{"formula": "gaseous LaEt2(OH)", "case": "name: diethyl(hydroxo)lanthanum", "xc": "binary-encounter-Bethe (BEB) theory on Hartree-Fock orbitals with an ωB97M-V threshold", "remark": "not checked against measurements", "total electron-impact ionization cross section at 8 eV [Å²]": 0.218, "total electron-impact ionization cross section at 10 eV [Å²]": 1.32, "total electron-impact ionization cross section at 12 eV [Å²]": 2.30, "total electron-impact ionization cross section at 15 eV [Å²]": 4.32, "total electron-impact ionization cross section at 20 eV [Å²]": 8.37, "total electron-impact ionization cross section at 30 eV [Å²]": 13.9}